Computed values

When anticotunnite Li2S is calculated with r2SCAN shifted to the HSE06 gap, the na(589 nm) is 2.11, the refractive index for 589 nm light polarised parallel to the b-axis is 2.10 and the refractive index at 589 nm for light polarized along c is 2.10.